Calculations on a Zn atom (bonded to 4 O at 1.94 to 2.03 Å) in amorphous In-Ga-Zn oxide (In:Ga:Zn = 4:1:1) (defect-free, quenched sample 3) with HSE06 on r2SCAN geometries (remark: such values missed their lab check; a learned potential made the glass) yield a ⁶⁷Zn C_Q of 22.8 MHz. Calculations on H_i⁺ bonded to O at the 180° domain boundary on the (100) plane in polar Pca2₁ ZrO₂ (with the tetragonal pattern reversed and the polar layers in register, charge +1, defect at (0.25, 0.75, 0.25) of the non-polar parent's cell, 3-fold O site, one defect per 51 Å² of wall, wall moving with oxygen crossing the cation plane) with r2SCAN+rVV10 (remark: not checked against measurements) yield an intrinsic domain-wall motion barrier (no defect) for the same wall area of 0.077 eV. With RPBE//r2SCAN+rVV10, we obtain for the ligand transfer F* + BCl3 → Cl* + BFCl2, which hands Cl to the added Al atom (originally bonded to 5 F; already with 2 Cl in place of as many F) on α-AlF₃(011̄2) with a single AlF₃ ad-unit (surface unit cell of 1.92 nm²) (remark: not checked against measurements; other bonds change too) an energy change from the separated reactants to the products as adsorbed, desorption not included of 0.78 eV. Calculations on the reaction H* + H* → H2(g) (recombinative desorption) at the two atoms of one dimer (Si-H and Si-H) on otherwise clean Ge(001)-2×1, with its top layer of Si (2.56 nm² cell) with RPBE//r2SCAN+rVV10 (remark: r2SCAN+rVV10 missed its lab check on barriers) yield a ΔE‡ of 2.28 eV and a reverse barrier height with respect to the products in their adsorbed state of 0.63 eV. Calculations on CH₃CH₂CHCH₂ adsorbed on the Rh (111) facet with detailed balance with unit sticking on rev-vdW-DF2 (remark: this method missed its lab check on binding energies) yield a log10 of the rate constant for desorption in s⁻¹ at 200 °C of 2.9, a log10 of the rate constant for desorption in s⁻¹ at 300 °C of 5.4 and a log10 of the rate constant for desorption in s⁻¹ at 400 °C of 7.1. With transition-state theory on HSE06-D3(BJ)//r2SCAN+rVV10, we obtain for the reaction BuSH → SBu* + H* (by S-H scission, opening one of the surface's Si-O bonds; BuSH = butanethiol) on (101) surface of α-cristobalite SiO₂ with 4.9 Si–H bonds per nm² (1.63 nm² supercell, gas pressure 10 Pa) (remark: r2SCAN+rVV10 missed its lab check on sticking probabilities; the product can fall back, so it assumes a further step that takes 1 s; with estimated vibrations) a log10 of the site-normalized net reaction rate in s⁻¹ at 150 °C, with competing channels neglected of -24.3, a log10 of the site-normalized net reaction rate in s⁻¹ at 250 °C, with competing channels neglected of -22.3, a log10 of the site-normalized net reaction rate in s⁻¹ at 350 °C, with competing channels neglected of -21.0 and a log10 of the site-normalized net reaction rate in s⁻¹ at 450 °C, with competing channels neglected of -20.0. With r2SCAN+rVV10//rev-vdW-DF2, we obtain for breakdown of MoO(CH₃)Cl₃ already adsorbed on molybdenum (111) into MoOCl₃* and CH₃* (remark: the same calculation in rev-vdW-DF2 missed its lab check; only an estimate, as no saddle converged; a reactant or product has no intact minimum; further bonds break past the saddle) a forward barrier E_a,fwd, referenced to the adsorbed reactant of 1.12 eV. With RPBE//r2SCAN+rVV10, we obtain for the removal of one surface atom as SiH4(g) on initially bare CoSi2(111), ending in a Si-Co-Si trilayer, after adsorbing 3.6 H per nm² (surface unit cell of 1.10 nm²) (remark: not checked against measurements; an upper bound) a removal energy at the easiest site found, with any ligands taken from the surface of 2.93 eV. Calculations on intact adsorbed ZnMe2 on NiAl(110) (clean surface) (θ = 1.08 nm⁻²) with r2SCAN on r2SCAN+rVV10 geometries (remark: at best metastable, as a reacted form is lower) yield a Φ_(surface+adsorbate) of 4.68 eV. Calculations on HCOOH adsorbed on hydroxylated monoclinic ZrO2(-111), with 4.5 bridging OH per nm² (coverage 0.75 per nm², reacted: split into CHO2 (on Zr) and H (on O), 1 O-H bond opened) with HSE06-D3//r2SCAN+rVV10 (remark: not checked against measurements; other products may be lower) yield a ΔE_ads, reactive, from the gas phase (exothermic < 0) of -2.32 eV. With B3LYP-D4/C-PCM with 12 explicit outer waters, we obtain for aqueous [Ce(O2)(H2O)6]²⁺ (dodecahedral, singlet, ligand bound by 2 O; ligand, in any protonation state: peroxide) a mean coordination bond length ⟨Ce–O_lig⟩ of 2.141 Å, a mean bond length ⟨Ce–O_w⟩ of 2.521 Å, a number of hydrogen bonds donated to outer-sphere water molecules of 10 and a number of hydrogen bonds accepted from outer-sphere water molecules of 2. With HISS, we obtain for Va_{In} in CuAu-I ordered In₀.₅Ga₀.₅As in P4̄m2, no. 115 (μ_tot(q = 0) = 1 μB, μ_tot(q = -1) = 2 μB) (remark: such values missed their lab check) a vertical emission energy for recombination of a conduction band electron with the defect in charge state 0 of 0.38 eV and a vertical photoionisation energy for hole release from charge state 0 of 0.56 eV. Calculations on the reaction AlHMe2 → AlHMe* + Me* (AlHMe2 = hydridodimethylaluminium) on clean (111) facet of Cu (0.88 nm² surface unit cell) with r2SCAN+rVV10 (remark: this method missed its lab check on barriers) yield a reaction barrier from the adsorbed state of 0.42 eV and a transition-state energy relative to the separated reactants of -1.32 eV. With DFT-PBEsol, we obtain for Sb_5 on fully CH₃-terminated Si(111) (one CH₃ on each top Si atom) (unreacted with the surface) (remark: the same calculation in r2SCAN+rVV10 missed its lab check) an energy of the heaped or upright form less the flat-lying form of -0.84 eV. Calculations on interstitial Na at the (4,1) stacking fault on the (0001) plane of hexagonal silicon carbide in P6₃mc, no. 186 (4H crystal, Zhdanov numbers ordered toward the Si face, Q = +1, vs. the same defect at its minimum-energy bulk position on the energetically favored side of the polar fault) with HSE06 on r2SCAN geometries (VASP) (remark: not checked against measurements; uncertain by about 0.005 eV from the potential step across the fault) yield a site energy at 0.9 Å from the fault center toward the anion face, next to 4 C of 1.457 eV and a defect site energy at a distance of 3.7 Å from the central plane of the fault in the cation-face direction (coordination: 3 C, 3 Si) of 0.121 eV. With DFT-r2SCAN, we obtain for Ga migration by the vacancy mechanism in wurtzite ZnO in P63mc (path: the lowest for long-range travel within one plane, on Zn's site, paired with a vacancy of Zn, charge -1) (remark: a rival form or path lies close; not checked against measurements) an activation volume for migration (positive when the barrier increases with pressure) of -5.9 Å3, a strain derivative of the migration barrier for biaxial strain in the (001) plane (tensile positive) of 101 meV/%, a smallest signed change in migration barrier per unit tensile strain over all orientations, uniaxial stress along [100] of -7 meV/% and a maximum strain derivative of the migration barrier over orientations, uniaxial stress along [100] (tensile strain positive) of 89 meV/%.